Computed values

r²SCAN gives Sr2AlRhO6 (P63/mmc) a maximum local magnetic moment of 0.81 μ_B, a volume magnetization μ_0M of 0.20 T, an unsigned degree of spin polarisation at E_F of 100 % and a magnetic energy difference ΔE = E_other − E_FM (lowest-energy other order) of 11 meV per magnetic atom.